DFT results

Within WC, Zn4SeS3Br4 (space group P1) is found to have a hole mass (harmonic mean over directions) of 1.002 m_e.
CsBi₂F₇ (space group Cmmm, no. 65) (+1.5% uniaxial strain along [001]) was studied in HSE, where its calculated band gap equals 4.8 eV.
Within HSE, Nb₂Co₃Rh₃ (space group Fmmm, no. 69) is found to have a volume of 13 Å³ per atom.
Within r2SCAN+SOC, Zr2N (space group P42/mnm) (on the lattice of Ti2N) is found to have a density of states within about 0.2 eV of the Fermi level of 0.503 states/eV per atom.